Calculated properties

With DFT (r2SCAN), we obtain for Y3IrTe2 [P-3m1] (element: Ir) a surface energy of the most stable facet and termination of 0.73 J/m^2, a WF of the most easily formed facet in its most stable termination of 5.48 eV and a top-view Ir coverage of the most stable facet of 0.00 %.
With r2SCAN+U, we obtain for Ti$_3$GaO$_8$ [P$\bar{1}$, No. 2] a calculated E$_g$ of 0.47 eV.
Calculations on SnF$_2$·H$_2$O [Cm, No. 8] with r2SCAN+rVV10 yield an elastic shear modulus of 12 GPa and a tensile modulus of 30 GPa.
Calculations on Pa$_2$SrO$_6$ [Immm, No. 71] with DFT (r2SCAN) yield a formation energy per atom of -3.83 eV atom⁻¹.
With DFT (r2SCAN), we obtain for NbTi$_2$ScN$_4$ [Cmmm, No. 65] a formation energy per atom of -1.81 eV atom⁻¹.
Calculations on Al$_7$LiO$_2$N$_6$ [Pmc2$_1$, No. 26] with DFT (r2SCAN) yield a cell volume per atom of 10.3 Å³ per atom.
Calculations on CuNbSi [P$\bar{6}$2m, No. 189] with DFT (r2SCAN) yield a density of 7.29 g/cm^3, an energy above the convex hull of competing phases of 122 meV atom⁻¹, a cohesion energy of 5.40 eV atom⁻¹ and a N(E$_F$) of 0.95 per eV per atom.
Calculations on a (01$\bar{1}$5)-oriented Ti$_2$PdAsTe$_2$ surface [R$\bar{3}$m, No. 166] with DFT (r2SCAN) yield a vacuum work function of 4.62 eV.
Calculations on beryllium at the aluminum position (BeAl) in Al$_2$In$_2$TeS$_5$ [P3$_1$, No. 144] with the study of a defect (r2SCAN, against HSE06's band edges, with one trapped carrier's self-interaction removed) yield an E$_f$(defect) at E$_F$ = (E$_V$ + E$_C$)/2 for the most favorable chemical potentials of 0.70 eV.
With an optimally tuned hybrid (PBE-based), we obtain for KGe$_5$P$_7$ [P2/m, No. 10] a tuned short-range exact-exchange admixture of 23.7 % and a ⟨r²⟩ − ⟨r⟩² of the Wannier function used for tuning of 3.45 Å².
With hybrid DFT (HSE06), we obtain for YCa$_4$O$_4$N [I4/m, No. 87] a calculated E$_g$ of 2.94 eV.
Calculations on LaSrN$_3$ [Cmcm, No. 63] with DFT (r2SCAN) yield an incompressibility of 76 GPa.
With r2SCAN+rVV10, we obtain for CdTeI$_6$ [R3, No. 146] an incompressibility of 14 GPa.
Calculations on SnGeO4 [Cmmm] with hybrid DFT (HSE06) yield a magnetic moment of 0.00 μB/atom.
With DFT (r2SCAN), we obtain for Zn$_3$HgSi$_4$As$_8$ [P222$_1$, No. 17] a cell volume per atom of 22.1 Å³ per atom.
Calculations on Ni$_5$SiO$_7$ [R3m, No. 160] with r2SCAN+U yield an incompressibility of 203 GPa.
With hybrid DFT (HSE06), we obtain for Zn$_3$CaO$_4$ [Pmn2$_1$, No. 31] a calculated smallest direct band-gap energy E$_g$,dir of 3.21 eV, a density of 4.75 g/cm^3 and an energy above the convex hull of competing phases of 35 meV atom⁻¹.
Calculations on GaMnIr$_2$ [Fm$\bar{3}$m, No. 225] (elements: metals) with DFT (r2SCAN) yield a lowest energy change on exchanging the positions of two dissimilar atoms of 0.23 eV.
Calculations on W$_2$Ta$_2$RbN$_5$ [P$\bar{6}$m2, No. 187] with DFT (r2SCAN) yield a magnetic moment of 0.00 μB/atom.
Calculations on CuLuSe$_2$ [P3m1, No. 156] with DD-RSH-CAM with spin-orbit coupling yield a calculated E$_g$ of 2.26 eV.
Calculations on Pd$_{15}$CsB$_2$S$_2$ [C2, No. 5] with DFT (r2SCAN) yield a formation energy per atom of -0.27 eV atom⁻¹.
Calculations on Ba2NiGe2 [P21/m] with DFT (r2SCAN) yield a density of 5.33 g/cm^3, an energy above the convex hull of competing phases of 63 meV atom⁻¹, a cohesion energy of 3.85 eV atom⁻¹ and a N(E$_F$) of 0.34 per eV per atom.
With a learned potential, on a structure that the potential relaxed and DFT didn't, we obtain for Ga$_6$PtK [P4/mmm, No. 123] a MLIP-relaxed volume (no DFT relaxation) of 19.82 Å³ per atom, an E$_f$ (MLIP energy and geometry, not DFT-relaxed) of -0.324 eV atom⁻¹ and a ML-potential decomposition energy (negative if stable, structure relaxed by the potential and not by DFT) of 13 meV atom⁻¹.
Calculations on a (010)-oriented GeSi$_{17}$C$_{18}$ surface [Pm, No. 6] (against: water) with HSE06, as a correction to r2SCAN+rVV10 yield an IP (HSE06) of 6.25 eV and a HSE06 electron affinity of 3.21 eV.
With r2SCAN+rVV10, we obtain for GaScO$_3$ [Pnma, No. 62] a density of 4.63 g/cm^3, an energy above the convex hull of competing phases of 12 meV atom⁻¹ and a cohesion energy of 6.18 eV atom⁻¹.
Calculations on Hg$_6$Zr$_6$C$_5$ [P$\bar{3}$m1, No. 164] with DFT (r2SCAN) yield an energy above the convex hull of competing phases of 6 meV atom⁻¹, a cohesion energy of 5.06 eV atom⁻¹ and a N(E$_F$) of 0.31 per eV per atom.
With derived from HSE06, and from the study of a defect (r2SCAN, against HSE06's band edges, with one trapped carrier's self-interaction removed), we obtain for sodium at the zinc position (NaZn) in Zn$_{10}$LiCs$_8$AsS$_{16}$ [P1, No. 1] a depth of the dopant acceptor level from the nearest band edge of 1.17 eV.
With a search for surface states (r2SCAN), we obtain for Ge$_4$Se$_3$S [Pmn2$_1$, No. 31] (remark: may differ on a face or cut of like energy; the crystal distorts in a learned potential) a calculated extent of unoccupied surface states into the band gap of 0.00 eV, a calculated energy by which filled surface states extend into the bandgap of 0.00 eV and a calculated part of the energy gap E$_g$ taken up by surface states of 0.00 eV.
With DFT (r2SCAN), we obtain for GaNH$_2$F$_2$ [Cc, No. 9] an incompressibility of 48 GPa.
With r2SCAN+rVV10, we obtain for Ta$_{17}$S$_2$ [I4/mmm, No. 139] a density of 15.59 g/cm^3, an energy above the convex hull of competing phases of 22 meV atom⁻¹, a cohesion energy of 8.01 eV atom⁻¹ and a N(E$_F$) of 0.96 per eV per atom.
Calculations on ZrInCuS$_3$ [Cmcm, No. 63] with r2SCAN+rVV10 yield an elastic shear modulus of 28 GPa and a tensile modulus of 70 GPa.
With r2SCAN+U, we obtain for VAsO$_5$ [P2$_1$2$_1$2$_1$, No. 19] a density of 3.77 g/cm^3 and an energy above the convex hull of competing phases of 85 meV atom⁻¹.